Simulation summary

According to harmonic transition-state theory on optB88-vdW//rev-vdW-DF2, the reaction Ru(chd)(CO)3* → Ru(cyclo[CH2CHCHCHCHCH])(CO)3* + H* on Ru(0001) precovered with 1.3 chd per nm² (1.59 nm² cell, chd: 1,3-cyclohexadiene) (remark: the same calculation in rev-vdW-DF2 missed its lab check on clean surfaces' barriers; the search may have missed a lower arrangement of the layer; may be too fast, as any rise to the separated fragments isn't counted) has a lg(k_fwd/s⁻¹) at 200 °C of 10.3, a lg(k_fwd/s⁻¹) at 300 °C of 11.0, a lg(k_fwd/s⁻¹) at 400 °C of 11.5 and a log₁₀ of the reaction probability per gas-surface collision at 300 °C, without blocking by the layer of 0.0.

According to harmonic transition-state theory on RPBE//rev-vdW-DF2, CHC_ad → C2_ad + H_ad on δ-Ni2Si (100) (Ni-terminated, axes b < a < c) has a lg(k_fwd/s⁻¹) at 200 °C of 3.3, a lg(k_fwd/s⁻¹) at 300 °C of 4.9, a lg(k_fwd/s⁻¹) at 400 °C of 6.0 and a log10(k_rev/s⁻¹) at 300 °C, per site at unit coverages of 7.9.

According to harmonic transition-state theory on r2SCAN+rVV10//rev-vdW-DF2, the elementary step SiFI* → SiF* + I* over the silicon-terminated (021) facet of C49-phase TiSi2 (axis convention a < c < b) (remark: the same calculation in rev-vdW-DF2 missed its lab check on barriers; the saddle has no imaginary mode on a rigid slab; the surface itself rearranges; the barrier may be too low, as DFT didn't follow the whole path) has a lg(k_fwd/s⁻¹) at 200 °C of 11.1, a lg(k_fwd/s⁻¹) at 300 °C of 11.4, a lg(k_fwd/s⁻¹) at 400 °C of 11.6 and a log10(k_rev/s⁻¹) at 300 °C, per site at unit coverages of 4.4.

At the harmonic transition-state theory on rev-vdW-DF2 level, the surface reaction SiH_ads → H_ads + Si_ads on the Si termination of PtSi(011) (unit cell with b < a < c) (remark: this method missed its lab check on barriers) shows a lg(k_fwd/s⁻¹) at 200 °C of 9.1, a lg(k_fwd/s⁻¹) at 300 °C of 9.8, a lg(k_fwd/s⁻¹) at 400 °C of 10.3 and a log10(k_rev/s⁻¹) at 300 °C, per site at unit coverages of 6.8.